Task: estimate the DFT-HSE06 result for an O vacancy holding one H (charge 0; as H on metal; the missing O was bonded to 2 In and 2 Zn; nearest metals In at 1.8 Å, In at 2.2 Å, Zn at 2.3 Å, Zn at 2.5 Å and Ga at 4.0 Å) in amorphous InGaZnO4 with a low mass density of 5.24 g cm⁻³ (remark: not checked against measurements; a learned potential made the glass).
Answer: relative energy referenced to the average of the two adjacent charge states (if positive, not stable at any Fermi level) 0.82 eV